First-principles data

With r2SCAN, we obtain for a neutral gold vacancy in HfAuCu4 in F-43m, No. 216 (24-atom cell) a density of states within about 0.4 eV of the Fermi energy of 0.439 states/eV per atom.
Calculations on substitutional rhenium in bcc wolfram (1 in 32) with r2SCAN yield a density of states within about 0.4 eV of the Fermi energy of 0.506 states/eV per atom.
Calculations on an arsenic atom occupying a tellurium lattice site (site 1 of 4) in ZrSeTe in Cm, No. 8 (1 in 12) with LDA yield a density of states within about 0.4 eV of the Fermi energy of 0.223 states/eV per atom.
With r²SCAN+SOC, we obtain for a neutral molybdenum vacancy (8-fold site) in WMoSTe3 in Pm, No. 6 (24-atom cell) a density of states within about 0.4 eV of the Fermi energy of 0.419 states/eV per atom.
With LDA, we obtain for a neutral lanthanum vacancy in LaYP2 in P4/mmm, No. 123 (32-atom cell) a density of states within about 0.4 eV of the Fermi energy of 0.348 states/eV per atom.
Calculations on an antimony atom occupying a palladium lattice site in PdNiGe in P4/nmm, No. 129 (1 in 8) with MS-B86bl yield a density of states within about 0.4 eV of the Fermi energy of 0.396 states/eV per atom.
Calculations on a neutral Al vacancy in BaLaAl2Ge2 in P-3m1 (54-atom cell) with HSE06 (remark: doubtful: the cells may differ in a second way, such as a distortion that only some of them made, so their differences needn't come from the stated change) yield a density of states within about 0.4 eV of the Fermi energy of 0.363 states/eV per atom.
Calculations on Fe substituting for Ru in TaRuPd2 in P4/mmm (1 in 8) with optPBE-vdW yield a density of states within about 0.4 eV of the Fermi energy of 0.636 states/eV per atom, a spin polarization ratio near the Fermi energy of -14.56 %, a total spin magnetic moment of the cell of 2.735 μB and a max. atomic spin moment ms of 2.253 μB.
Calculations on a lithium atom occupying a silver lattice site in Mg13Ag2 in P-1, No. 2 (1 in 6) with r2SCAN (remark: doubtful) yield a density of states within about 0.4 eV of the Fermi energy of 0.322 states/eV per atom.
Calculations on a neutral Y vacancy in BaY3Ru in P63/mmc (30-atom cell) with r2SCAN yield a density of states within about 0.4 eV of the Fermi energy of 0.926 states/eV per atom.
Calculations on a bismuth atom occupying a tin lattice site in cubic antiperovskite Ba3SnN (1 in 8) with PBEsol yield a density of states within about 0.4 eV of the Fermi energy of 1.032 states/eV per atom.
Calculations on a nickel atom occupying a platinum lattice site (4-fold site) in Sr2RuPt3Ge4 in P-4m2, No. 115 (1 in 9) with SOGGA11 yield a density of states within about 0.4 eV of the Fermi energy of 0.460 states/eV per atom.
Calculations on ZrPdGe in P21/m with v2-sregTM yield a density of states within about 0.4 eV of the Fermi energy of 0.358 states/eV per atom.
Calculations on a tin atom occupying a bismuth lattice site in Y6CuBi2 in P31m, No. 157 (1 in 6) with HSE06 yield a density of states within about 0.4 eV of the Fermi energy of 0.578 states/eV per atom, a spin polarization ratio near the Fermi energy of 11.56 %, a total spin magnetic moment of the cell of 15.78 μB and a max. atomic spin moment ms of 0.523 μB.
With SCAN+rVV10, we obtain for Hf substituting for Ta in TaIrSi in Pnma (25% Hf) a density of states within about 0.4 eV of the Fermi energy of 0.371 states/eV per atom.
Calculations on a neutral Ti vacancy (site 2 of 2) in Ti5TaSb2 in P-4m2 (32-atom cell) with r2SCAN yield a density of states within about 0.4 eV of the Fermi energy of 1.197 states/eV per atom.